According to PBEsol, Co2AsPS2 in Pm has an energy of mixing from CoPS and CoAsS in the Pmn21 structure of 10.91 meV/atom.

According to r2SCAN, monoclinic Co₄AsP₃S₄ in Cm has an energy of mixing from CoPS and CoAsS in the Pmn21 structure of 7.134 meV/atom.